First-principles data

isolated Ru adatom on Mo(110) with 25% W in the top layer
functional: r²SCAN+rVV10
remark: the added element's arrangement is assumed
shortest adatom–Mo bond length at the global-minimum site: 2.37 Å
adsorption height at the most stable site, measured from the clean surface's topmost atom: 1.79 Å
Bader charge at the most stable site: -0.63 e
abs(μ<sub>spin</sub>) on the adatom (Hirshfeld, lowest site): 0.00 μ_B